Computed values

Within DD-PBE0 on HSE06 geometries, the complex formed by tantalum replacing zirconium and strontium replacing zirconium in monoclinic ZrO2 (charge -2, spin 1/2, about C1 symmetry, nucleus: Zr with 7 O at 2.06 to 2.27 Å, 3.42 Å from the atom with the most spin) (remark: hardly checked against measurements for such a metal; the isotropic part is numerically unsure by about 3 MHz; the isotropic part lacks core polarization) is found to have a ⁹¹Zr isotropic hyperfine coupling constant of -11.4 MHz.